Computed values

Crystal & Symmetry & System & Method & Result \\
\hline
LaAg$_{9}$Zn$_{3}$ & P-1, No. 2 & neutral Zn self-interstitial, pure-element reservoirs, 26-atom supercell & r²SCAN & formation energy 1.24 eV \\
Mg$_{5}$PdAg$_{4}$ & P4/mmm, No. 123 & (110)-oriented surface, slab thickness = 9.2 Å & PET-MAD-S 1.6 (machine-learned potential) & surface energy 1.01 J/m2 \\
Ga$_{3}$Al$_{5}$As$_{4}$Sb$_{4}$ & P1, No. 1 & Si dopant on an Al site (site 1 of 5), substituted fraction x = 1/10 & GGA-PBEsol & a-axis length 4.201 Å; b 9.341 Å; cell length c 11.05 Å; average distance from the dopant site to its 4 nearest neighbors 2.536 Å; change in average atomic volume -0.157 % \\
Co$_{3}$Ag$_{2}$Cu$_{2}$ & R3m, No. 160 & - & r²SCAN & E$_{f}$ 0.25 eV per atom \\
HfZr$_{2}$SiC$_{4}$ & P3m1, No. 156 & (11-20)-oriented surface, slab thickness = 8.6 Å & vdW-DF2 & theoretical minimum direct band gap 0.541 eV \\
Ba$_{6}$GaBi$_{2}$ & P-62m, No. 189 & - & HSE & theoretical band gap 0.00 eV \\
ZrS$_{2}$IBr & P-1, No. 2 & freestanding sheet, 2-layer slab & r2SCAN+D3(BJ) & ionization potential 6.27 eV \\
Zn$_{3}$GeTe$_{2}$F$_{6}$ & C2, No. 5 & neutral F monovacancy (site 3 of 3), 36 atoms per supercell & HSEsol & theoretical widest DOS gap near the Fermi level E$_{F}$ 1.656 eV; theoretical electronic gap between occupied and empty levels 1.656 eV; net spin magnetic moment per cell 1 Bohr magnetons; maximum local spin moment 0.179 Bohr magnetons \\
LiTiSi$_{2}$O$_{6}$ & C2/c, No. 15 & (110)-oriented surface, slab thickness = 12.6 Å & HSEsol & maximum local spin moment 0.744 Bohr magnetons \\
Rb2CdSnTe4 & I-42m & (100) surface, 8.8 Å film & HSE & theoretical band gap 2.18 eV \\
Cs$_{2}$OsO$_{2}$F$_{4}$ & C2/m, No. 12 & (010)-oriented surface, slab thickness = 6.3 Å & vdW-DF-cx & CBM depth below vacuum 2.95 eV \\
Fe$_{3}$GaAl$_{2}$ & P4/mmm, No. 123 & - & HSE & theoretical band gap 0.00 eV \\